According to r²SCAN+rVV10, Cd4Te3S (Pmn21) has an elastic constant (C11) of 65.8 GPa, an elastic constant (C12) of 39.7 GPa, an elastic constant (C13) of 33.2 GPa, an elastic constant (C22) of 65.6 GPa, an elastic constant (C23) of 32.9 GPa and an elastic constant (C33) of 77.8 GPa. At the r²SCAN+rVV10 level, Ag3 Bi2 Sn1 Te6 (C2/m, No. 12) shows a mean Bader charge (Ag) of 0.22 e, a mean Bader charge (Bi) of 0.74 e, a mean Bader charge (Sn) of 0.73 e and a mean Bader charge (Te) of -0.48 e. At the r²SCAN+rVV10 level, C2H8Cl3MnN (P21/c) shows an elastic constant (C46) of 1.9 GPa. According to r2SCAN, Al2 Nb1 V1 (I4/mmm, No. 139) has a unscreened plasma energy of free electrons of 4.30 eV, a least unscreened plasma energy over polarisations of 3.03 eV, a lowest plasmon of 16.91 eV, a plasmonic quality −ε1/ε2 at 633 nm of 0.24, a sunlight absorbed by an opaque piece of 38 % and a daylight through a 10 nm film of 27 %.